HSE predicts that the (100) surface plane of tetragonal BiCa2OSbSr2 in I4mm (9.5 Å thick film) (remark: doubtful: it includes the strain energy of another functional's geometry) has an E_surf of 0.9 J/m2.